{"compound": "NaSrBa2", "space_group": "P4mm, No. 99", "method": "GGA-PBEsol", "formation energy [eV atom⁻¹]": 0.03}
{"compound": "PbCu2Cl6", "space_group": "R3, No. 146", "method": "HSE06+D3(BJ)", "formation energy [eV atom⁻¹]": -0.70}
{"compound": "AlLiS2", "space_group": "I-42d, No. 122", "method": "RPA@r2SCAN", "formation energy [eV atom⁻¹]": -1.62}
{"compound": "GaAuSe2", "space_group": "I-42d, No. 122", "method": "PET-MAD-S 1.6 (machine-learned potential)", "formation energy [eV atom⁻¹]": -0.37}